Simulation summary

With RPBE, we obtain for cobalt silicide (CoSi<sub>2</sub>) (Fm-3m, cubic) (fluorite structure, (111)[1-10] shear, other stress components relaxed) (remark: past the first instability in r2SCAN) a true shear stress (at 35% shear strain) of 16.7 GPa, a true shear stress (at 35.9% shear strain) of 16.5 GPa, a true shear stress (at 36.8% shear strain) of 15.9 GPa and a true shear stress (at 38.5% shear strain) of 14.5 GPa. With rev-vdW-DF2, we obtain for the band of the bend of OH bonded to two Hf (the 3rd highest in wavenumber of 4 such; one mode per cell) at the reacting site after the step O-H* + O-Hf(OH)3* → (O)2Hf(OH)2* + H2O (earlier: HfCl4 binds at O-H and loses Cl as HCl, then H2O replaces the grafted group's Cl with OH, releasing HCl (three times)) on hydroxylated (-111)-oriented monoclinic HfO<sub>2</sub> surface with 2.3 × 10¹⁴ terminal and 2.3 × 10¹⁴ bridging OH per cm² (1.3 nm² surface cell) (remark: not checked against measurements; the product may have lower forms) an infrared intensity (per cell, field normal to the surface) of 1.1 km/mol.